First-principles data

compound & space group & system & theory & calculated energy gap [eV] & experiment \\
\hline
Cd$_{3}$LiRbO$_{4}$ & Cm & - & r²SCAN & 1.22 & - \\
Ru2Co2CuAl5 & P4/mmm & (101) surface, 11.6 Å film & r²SCAN+rVV10 & 0.00 & - \\
AlSc$_{2}$Y & P4mm & (110) facet, 4.7 Å thick & HSEsol & 0.00 & - \\
TaNb11 & - & (001) film, about 15 Å thick, with W for the outermost Nb & HSE & 0.00 & - \\
diindium tritelluride & C2/m & - & HISS & 1.57 & In2Te3 (α, F-43m): band gap 1.1 eV (298 K) \\
Mo$_{4}$TiS$_{8}$Se$_{2}$ & Cm & - & HSE06+D3(BJ) & 0.00 & - \\
NiMnPd$_{6}$S$_{8}$ & P2/m & - & HSE & 0.00 & - \\
NiPdHf & I4mm & (110) facet, 6.9 Å thick & r²SCAN & 0.00 & - \\
AlGa$_{2}$Ni$_{4}$Y & R$\bar{3}$m & (10$\bar{1}$0) facet, 5.8 Å thick & HISS & 0.00 & - \\
NiCa$_{6}$As$_{2}$ & P$\bar{6}$2m & (10$\bar{1}$0) facet, 13.6 Å thick & GGA-PBEsol & 0.00 & - \\
LiAgC2 & P-6m2 & (11-20) surface, 5.6 Å film & HISS & 3.30 & - \\
SnV$_{2}$ & I4/mmm & (101) facet, 12.1 Å thick & HSE12 & 0.00 & - \\